* unsupported 4-cation-layer (101) slab cleaved from ferroelectric o-ZrO2 (Pca21), polar axis c, with 3 H2O taken up on each face and 1 × (H⁺ taken off on the positive face and H⁺ added on the negative face) per 37 Å² cell: r2SCAN+rVV10 (remark: not checked against measurements) surface stress along the cell's 5.06 Å edge (positive if tensile) 0.64 N/m, surface stress perpendicular to the cell's 5.06 Å edge (positive if tensile) 0.89 N/m, magnitude of the shear surface stress along the cell's 5.06 Å edge 0.71 N/m
* a free-standing (110) film of 8 cation layers cut from tetragonal (P42/nmc) Hf0.5Zr0.5O2, indexed on a 3.6 × 3.6 × 5.2 Å cell, Hf and Zr in alternate planes, with 2 × (O replaced by 2 F) on each face per 26 Å² cell: r2SCAN+rVV10 (remark: not checked against measurements; it may have no barrier to the lower form; only metastable) surface stress along the cell's 5.06 Å edge (positive if tensile) 0.05 N/m, surface stress perpendicular to the cell's 5.06 Å edge (positive if tensile) -2.78 N/m, magnitude of the shear surface stress along the cell's 5.06 Å edge 0.04 N/m